| formula | space group | theory | result | experimental value |
|---|---|---|---|---|
| TiSnO4 | Pbca | DFT-r2SCAN | theoretical least direct gap 3.16 eV | - |
| NaCdBS₃ | Cc | r2SCAN+rVV10 | formation energy -0.85 eV per atom | - |
| ferroelectric lithium tantalate | R3c | DFT-r2SCAN | density 7.45 g/cm³; energy above competing phases -38 meV/atom; cohesive energy 6.56 eV/atom | density 7.4 g/cm³ (single crystal) |
| ZnRh₂Se₄ | Fd3̄m | r2SCAN+rVV10 | volume 20.1 Å³ per atom | - |